First-principles data

When the (110) surface of Au3 Ni1 Pd2 Sn6 (C2/m) (8.1 Å thick layer) is calculated with HSE06 hybrid DFT, the N(E) within ~0.2 eV of E$_{F}$ is 0.419 states/eV per atom.

We ran DFT (PBEsol) on Co2 Pd1 (P$\bar{6}$2m) and found that its N(E) within ~0.2 eV of E$_{F}$ is 0.863 states/eV per atom, its spin polarization ratio near the Fermi energy is -69.69 % and its highest spin moment of any atom is 1.819 μB.